Calculated properties

Measurements on NiS (phase not stated) find a Néel temperature of 264 K and a Curie-Weiss temperature of -3000 K.
Task: estimate the r2SCAN meta-GGA result for millerite (NiS) (R3m) (remark: The state that began with all its spins parallel has lost its moments, and lies 4.7 meV per spin above this order in r2SCAN, which is far less than parallel spins do in the model. So its spins don't follow the model, and none of these values can be relied on).
Answer: Néel temperature 199 K, MFA critical temperature T<sub>c</sub> 332 K, paramagnetic Curie temperature θ<sub>p</sub> -360 K, energy span of the magnon dispersion 349 meV and largest spin-wave velocity 160 km/s

Q: What does r²SCAN+rVV10 give for IrBa<sub>2</sub>Ge (#8)?
A: The N(E<sub>F</sub>) is 0.80 per eV per atom.

Q: What does r2SCAN meta-GGA give for SnCuPt<sub>2</sub> (#59)?
A: The platinum electric field gradient (V<sub>zz</sub>) is -11.8 ×10²¹ V/m² and the EFG asymmetry (Pt) is 0.40.

Q: What does HSE06 hybrid DFT give for gallium antimonide (100)/zinc tin antimonide (100), coincidence cell 3 (remark: not checked against measurements)?
A: The barrier height for holes going from the film to the substrate is -0.08 eV and the barrier height for electrons going from the substrate to the film is 0.21 eV.

Q: What does G₀W₀@PBE give for copper diphosphide (#14) (using the r²SCAN-relaxed structure)?
A: The calculated min. direct gap is 1.39 eV.

Task: estimate the r²SCAN with spin–orbit coupling result for V<sub>2</sub>TaSe<sub>4</sub>S<sub>2</sub> (#156).
Answer: orbital magnetic moment of tantalum with spins along the a axis -0.017 μ_B

Q: What does r2SCAN meta-GGA give for PtPd<sub>5</sub>Sr<sub>8</sub> (#82)?
A: The platinum electric field gradient (V<sub>zz</sub>) is -6.91 ×10²¹ V/m² and the EFG asymmetry (Pt) is 0.00.

Task: estimate the r²SCAN with HSE06 band edges result for a N<sub>Al</sub> center in beta-Al<sub>2</sub>Ca<sub>3</sub>N<sub>4</sub>.
Answer: free-to-bound emission linewidth at 300 K (hole capture in charge state -1) 0.60 eV

Q: What does r2SCAN meta-GGA give for Au<sub>2</sub>Sr<sub>8</sub>P (#2)?
A: The N(E<sub>F</sub>) is 0.54 per eV per atom and the unrenormalised electronic heat capacity coefficient is 14.0 mJ/(mol K²).

Task: estimate the r²SCAN shifted to the HSE06 gap result for FePr<sub>2</sub>BaS<sub>5</sub> (#140).
Answer: RI (long-wavelength limit) 2.91, optical permittivity ε<sub>opt</sub> 8.75, real part of the complex refractive index at 589 nm 2.66, birefringence in the long-wavelength limit 1.129, birefringence at a wavelength of 589 nm 1.350 and photon energy at which the direct absorption coefficient reaches 1 μm⁻¹ 1.76 eV

Q: What does r²SCAN+rVV10 give for Au<sub>3</sub>Na<sub>2</sub>CsSb<sub>2</sub> (#166)?
A: The gold electric field gradient (V<sub>zz</sub>) is -33.5 ×10²¹ V/m², the EFG asymmetry (Au) is 0.12, the absolute value of the nuclear quadrupole coupling constant of gold is 443 MHz and the highest nuclear quadrupole resonance frequency of gold is 222 MHz.

Task: estimate the r²SCAN with spin–orbit coupling result for europium(II) thiocyanate (#15).
Answer: orbital magnetic moment of europium with spins along [103] -0.026 μ_B and Eu orbital moment for magnetization along the b axis -0.026 μ_B

Q: What does DD-RSH-CAM give for N on S's site in Cu2HgSiSe3S (Cm)?
A: The (-/0) defect level above the top of the valence band is 0.77 eV and the (-/0) defect level below the bottom of the conduction band is 0.68 eV.

Task: estimate the r2SCAN meta-GGA result for MoGdN<sub>3</sub> (#15).
Answer: rms displacement u<sub>rms</sub> of Gd along [100] at T = 298 K 0.097 Å, RMS atomic displacement (Gd, b axis, 298 K) 0.077 Å, rms displacement of Gd along c at 298 K 0.080 Å, rms displacement u<sub>rms</sub> of Mo along [100] at T = 298 K 0.066 Å, RMS atomic displacement (Mo, b axis, 298 K) 0.072 Å and rms displacement of Mo along c at 298 K 0.066 Å

Task: estimate the r²SCAN with HSE06 band edges result for a Nb<sub>Zr</sub> center in strontium hexafluorozirconate (#67) (under the most favorable growth conditions for the defect).
Answer: defect formation energy with E<sub>F</sub> halfway between the VBM and CBM -1.00 eV

Q: What does r²SCAN with spin–orbit coupling give for CoGdTeO<sub>6</sub> (#163)?
A: The Gd orbital moment for magnetization along the c axis is 0.015 μ_B and the orbital magnetic moment of gadolinium with spins along [1 −1 0] is 0.017 μ_B.

Task: estimate the r²SCAN with HSE06 band edges result for a W<sub>Ta</sub> center in scandium orthotantalate (#30) (remark: further charges may be stable).
Answer: zero-phonon energy for hole capture at a centre of charge 0 3.84 eV

Task: estimate the r2SCAN meta-GGA result for Au<sub>4</sub>Sc<sub>3</sub>Si<sub>4</sub> (#71).
Answer: gold electric field gradient (V<sub>zz</sub>) -9.88 ×10²¹ V/m², EFG asymmetry (Au) 0.31, absolute value of the nuclear quadrupole coupling constant of gold 131 MHz and highest nuclear quadrupole resonance frequency of gold 66.4 MHz

Q: What does r²SCAN with spin–orbit coupling give for Pt<sub>6</sub>MnLa<sub>2</sub>B (#166)?
A: The magnetocrystalline anisotropy coefficient is -0.30 MJ/m³ and the magnetocrystalline anisotropy energy is -0.35 meV per magnetic atom.

Q: What does r2SCAN meta-GGA give for Rh<sub>3</sub>Ni<sub>2</sub>Cr<sub>3</sub> (#71)?
A: The energy above the convex hull is 44 meV/atom.

Task: estimate the r²SCAN with HSE06 band edges result for a N<sub>i</sub> center in GaLa<sub>2</sub>N<sub>3</sub> (#15) (chemical potentials set by the host's decomposition products).
Answer: defect formation energy ΔH<sub>D</sub>,q (q = +3, E<sub>F</sub> = E<sub>V</sub>) -0.16 eV

Q: What does r²SCAN+U+rVV10 shifted to the HSE06 gap give for MnAg<sub>2</sub>LaCl<sub>8</sub> (#2)?
A: The direct absorption coefficient at 589 nm is 8.6 per μm.

Task: estimate the r²SCAN+U+rVV10 result for CoO<sub>2</sub>F<sub>2</sub> (#13).
Answer: magnetic moment at the Co site 2.65 μ_B and magnetic moment at the F site 0.09 μ_B

Q: What does HSE06 with spin–orbit coupling give for TeSe<sub>3</sub>O (#1)?
A: The 900 K undoped thermopower along the axis of second-highest σ is -44 μV K⁻¹ and the S (undoped, third-best conducting axis, 900 K) is 43 μV K⁻¹.